Calculated properties

PtNiAgCu$_5$ (space group Pmm2, #25) was studied in PBE, where its calculated band gap equals 0.00 eV. Within PBE, Ge$_2$Sb$_2$Te$_5$ (GST-225) (space group P1, #1) is found to have a volume per atom of 33.1 Å^3/atom.